{"compound": "Ga vacancy with 3 added H near the amorphous Al2O3/amorphous InGa3Zn2O8 interface", "system": "2.2 Å from interface 1 on the amorphous InGa3Zn2O8 side", "method": "r2SCAN", "remark": "one site in one model; the defect moves or rebonds away from this site; not checked against measurements", "dissociation energy into 3 separate interstitial H atoms 5.5 Å into amorphous InGa3Zn2O8 (positive if bound), Fermi level at midgap in amorphous InGa3Zn2O8 [eV]": 1.23, "EB (bound if positive) relative to 3 separate interstitial H atoms at 5.5 Å in a-InGa3Zn2O8, for EF = E_CBM(a-InGa3Zn2O8) [eV]": 1.23}